[LDA] ordered In0.4Ga0.6P (R3m), (11-20) face, 5.9 Å thin film (remark: doubtful: it includes the strain energy of another functional's geometry): surface energy σ = 0.91 J/m^2
[GGA-PBEsol] In4As2PSb (I-4): atomic volume = 29.0 A^3/atom
[r²SCAN] AlIn3Ga2P2Sb4 (C2): calculated electronic band gap = 0.27 eV
[r²SCAN] Mg4Cd3O7 (C2/m): crystal density = 5.852 g/cm3, average distance from each atom to its closest neighbor = 2.114 Å, cell length a = 9.970 Å, b lattice parameter = 4.476 Å, c-axis length = 7.022 Å, conventional unit cell angle β = 98.28 °
[r2SCAN+D3(BJ)] WMoS2Se2 (P-3m1), Nb_W, 1 out of 6 (remark: doubtful): total spin magnetic moment of the cell = 0.274 Bohr magnetons, largest single-site spin moment (m_max) = 0.059 Bohr magnetons
[GGA-PBE] BiSbSeTe2, Br_Te (next to 2 Bi and 1 Sb) in a sheet, 1 out of 8: cell length a = 4.273 Å, b lattice parameter = 7.576 Å, thickness t measured between outermost atomic centres = 7.147 Å, mean distance between the dopant and its 3 nearest neighbours = 3.082 Å, relative variation of the area per atom = 1.793 %
[PBE+D3] Sn3S4Te2 (P3m1): atomic volume = 26.3 A^3/atom
[LDA] Co2Ni3Si10 (Immm): E_form = -0.55 eV atom⁻¹